Relaxed structures from a DFT study of CH2CH adsorbed on Al-terminated NiAl(100)

They can include metastable forms and reference structures, such as a clean host or a free molecule. Learned potentials proposed many of the starting structures, and made any amorphous part.

A slab (Al48C2H3Ni36), relaxed in rev-vdW-DF2 with the first 48 atoms held:
89
Lattice="10.3862 0 0 -3.9947 9.5872 0 0 0 25" pbc="T T F"
Al 1.997 0.4 6
Al 5.992 1.198 6
Al -0.399 1.997 6
Al 3.595 2.796 6
Al 7.59 3.595 6
Al 1.198 4.394 6
Al 5.193 5.193 6
Al -1.198 5.992 6
Al 2.796 6.791 6
Al 6.791 7.59 6
Al 0.399 8.389 6
Al 4.394 9.188 6
Ni 0 0 7.44
Ni 3.995 0.799 7.44
Ni 7.989 1.598 7.44
Ni 1.598 2.397 7.44
Ni 5.593 3.196 7.44
Ni -0.799 3.995 7.44
Ni 3.196 4.794 7.44
Ni 7.19 5.593 7.44
Ni 0.799 6.392 7.44
Ni 4.794 7.19 7.44
Ni -1.598 7.989 7.44
Ni 2.397 8.788 7.44
Al 1.997 0.4 8.881
Al 5.992 1.198 8.881
Al -0.399 1.997 8.881
Al 3.595 2.796 8.881
Al 7.59 3.595 8.881
Al 1.198 4.394 8.881
Al 5.193 5.193 8.881
Al -1.198 5.992 8.881
Al 2.796 6.791 8.881
Al 6.791 7.59 8.881
Al 0.399 8.389 8.881
Al 4.394 9.188 8.881
Ni 0 0 10.321
Ni 3.995 0.799 10.321
Ni 7.989 1.598 10.321
Ni 1.598 2.397 10.321
Ni 5.593 3.196 10.321
Ni -0.799 3.995 10.321
Ni 3.196 4.794 10.321
Ni 7.19 5.593 10.321
Ni 0.799 6.392 10.321
Ni 4.794 7.19 10.321
Ni -1.598 7.989 10.321
Ni 2.397 8.788 10.321
Al -0.364 1.999 11.744
Al 2.038 0.4 11.787
Al 5.953 1.201 11.767
Al 3.562 2.8 11.789
Al 7.572 3.631 11.767
Al 1.168 4.374 11.785
Al 5.178 5.228 11.794
Al -1.206 5.955 11.781
Al 2.804 6.828 11.786
Al 6.804 7.547 11.79
Al 0.432 8.409 11.78
Al 4.407 9.153 11.755
Ni 7.992 1.6 12.981
Ni 5.562 3.217 13.186
Ni 3.116 4.851 13.208
Ni 0.797 6.39 13.223
Ni -1.525 7.942 13.178
Ni -3.955 9.555 13.172
Ni -0.872 3.899 13.338
Ni 2.462 8.896 13.334
Ni 4.027 0.843 13.364
Ni 1.577 2.35 13.359
Ni 7.167 5.532 13.376
Ni 4.827 7.244 13.388
Al 2.01 0.318 14.638
Al -0.474 1.88 14.577
Al 3.585 2.874 14.632
Al 1.151 4.39 14.62
Al 5.119 5.171 14.634
Al -1.18 5.968 14.619
Al 2.776 6.841 14.621
Al 6.876 7.605 14.64
Al 0.43 8.382 14.615
Al 4.461 9.316 14.633
Al 6.022 1.278 14.716
Al 7.529 3.506 14.717
C 7.287 2.041 16.104
C 8.542 1.158 16.256
H 9.42 1.703 16.708
H 8.443 0.344 17.007
H 6.848 2.354 17.068

A slab (Al48C2H3Ni36), relaxed in rev-vdW-DF2 with the first 48 atoms held:
89
Lattice="10.3862 0 0 -3.9947 9.5872 0 0 0 25" pbc="T T F"
Al 1.997 0.4 6
Al 5.992 1.198 6
Al -0.399 1.997 6
Al 3.595 2.796 6
Al 7.59 3.595 6
Al 1.198 4.394 6
Al 5.193 5.193 6
Al -1.198 5.992 6
Al 2.796 6.791 6
Al 6.791 7.59 6
Al 0.399 8.389 6
Al 4.394 9.188 6
Ni 0 0 7.44
Ni 3.995 0.799 7.44
Ni 7.989 1.598 7.44
Ni 1.598 2.397 7.44
Ni 5.593 3.196 7.44
Ni -0.799 3.995 7.44
Ni 3.196 4.794 7.44
Ni 7.19 5.593 7.44
Ni 0.799 6.392 7.44
Ni 4.794 7.19 7.44
Ni -1.598 7.989 7.44
Ni 2.397 8.788 7.44
Al 1.997 0.4 8.881
Al 5.992 1.198 8.881
Al -0.399 1.997 8.881
Al 3.595 2.796 8.881
Al 7.59 3.595 8.881
Al 1.198 4.394 8.881
Al 5.193 5.193 8.881
Al -1.198 5.992 8.881
Al 2.796 6.791 8.881
Al 6.791 7.59 8.881
Al 0.399 8.389 8.881
Al 4.394 9.188 8.881
Ni 0 0 10.321
Ni 3.995 0.799 10.321
Ni 7.989 1.598 10.321
Ni 1.598 2.397 10.321
Ni 5.593 3.196 10.321
Ni -0.799 3.995 10.321
Ni 3.196 4.794 10.321
Ni 7.19 5.593 10.321
Ni 0.799 6.392 10.321
Ni 4.794 7.19 10.321
Ni -1.598 7.989 10.321
Ni 2.397 8.788 10.321
Al 2.033 0.401 11.744
Al 5.959 1.202 11.789
Al -0.417 2.033 11.767
Al 3.565 2.776 11.785
Al 7.575 3.63 11.794
Al 1.191 4.357 11.781
Al 5.201 5.23 11.786
Al -1.185 5.949 11.79
Al 2.828 6.811 11.78
Al 6.804 7.555 11.755
Al 0.44 8.39 11.787
Al 4.355 9.191 11.767
Ni 0.002 0.002 12.981
Ni 7.959 1.619 13.186
Ni 5.512 3.253 13.208
Ni 3.194 4.792 13.223
Ni 0.872 6.344 13.178
Ni -1.558 7.957 13.172
Ni 1.525 2.301 13.338
Ni 4.859 7.298 13.334
Ni 3.973 0.752 13.361
Ni -0.822 3.934 13.375
Ni 7.224 5.646 13.388
Ni 2.43 8.832 13.365
Al 1.922 0.282 14.578
Al 5.982 1.276 14.633
Al 3.547 2.792 14.621
Al 7.516 3.573 14.634
Al 1.217 4.37 14.619
Al 5.173 5.243 14.622
Al -1.113 6.007 14.64
Al 2.827 6.784 14.615
Al 6.859 7.719 14.632
Al 0.413 8.307 14.638
Al -0.46 1.909 14.717
Al 4.425 9.267 14.716
C 9.685 0.444 16.104
C -3.439 9.151 16.256
H 1.428 0.108 16.716
H 6.845 8.329 16.999
H 9.245 0.755 17.069

A slab (Al48C2H3Ni36), relaxed in rev-vdW-DF2 with the first 48 atoms held:
89
Lattice="10.3862 0 0 -3.9947 9.5872 0 0 0 25" pbc="T T F"
Al 1.997 0.4 6
Al 5.992 1.198 6
Al -0.399 1.997 6
Al 3.595 2.796 6
Al 7.59 3.595 6
Al 1.198 4.394 6
Al 5.193 5.193 6
Al -1.198 5.992 6
Al 2.796 6.791 6
Al 6.791 7.59 6
Al 0.399 8.389 6
Al 4.394 9.188 6
Ni 0 0 7.44
Ni 3.995 0.799 7.44
Ni 7.989 1.598 7.44
Ni 1.598 2.397 7.44
Ni 5.593 3.196 7.44
Ni -0.799 3.995 7.44
Ni 3.196 4.794 7.44
Ni 7.19 5.593 7.44
Ni 0.799 6.392 7.44
Ni 4.794 7.19 7.44
Ni -1.598 7.989 7.44
Ni 2.397 8.788 7.44
Al 1.997 0.4 8.881
Al 5.992 1.198 8.881
Al -0.399 1.997 8.881
Al 3.595 2.796 8.881
Al 7.59 3.595 8.881
Al 1.198 4.394 8.881
Al 5.193 5.193 8.881
Al -1.198 5.992 8.881
Al 2.796 6.791 8.881
Al 6.791 7.59 8.881
Al 0.399 8.389 8.881
Al 4.394 9.188 8.881
Ni 0 0 10.321
Ni 3.995 0.799 10.321
Ni 7.989 1.598 10.321
Ni 1.598 2.397 10.321
Ni 5.593 3.196 10.321
Ni -0.799 3.995 10.321
Ni 3.196 4.794 10.321
Ni 7.19 5.593 10.321
Ni 0.799 6.392 10.321
Ni 4.794 7.19 10.321
Ni -1.598 7.989 10.321
Ni 2.397 8.788 10.321
Al 7.56 3.597 11.731
Al 1.999 0.364 11.803
Al 6.027 1.198 11.764
Al -0.388 1.985 11.775
Al 3.593 2.779 11.758
Al 1.21 4.39 11.769
Al 5.184 5.203 11.777
Al -1.215 6.034 11.775
Al 2.775 6.774 11.774
Al 6.786 7.639 11.807
Al 0.395 8.352 11.782
Al 4.423 9.211 11.787
Ni -0.844 4.022 13.048
Ni 4.07 0.736 13.195
Ni 1.609 2.387 13.198
Ni 5.547 3.183 13.204
Ni 4.738 7.2 13.209
Ni 2.424 8.79 13.209
Ni 8.073 1.642 13.323
Ni 3.187 4.744 13.293
Ni 7.189 5.655 13.264
Ni 0.746 6.295 13.303
Ni 0.013 0.155 13.436
Ni -1.594 7.941 13.414
Al 7.53 3.634 14.491
Al 2.082 0.439 14.64
Al 6.028 1.202 14.599
Al 3.618 2.722 14.614
Al 5.182 5.207 14.614
Al 2.771 6.786 14.606
Al 6.721 7.629 14.628
Al 0.457 8.349 14.612
Al 4.38 9.188 14.632
Al 1.25 4.348 14.7
Al -0.379 2.213 14.79
Al -1.215 5.88 14.769
C 0.076 3.649 16.167
C -0.929 4.783 16.49
H 8.51 4.422 16.945
H 0.593 3.251 17.059
H -0.505 5.474 17.245
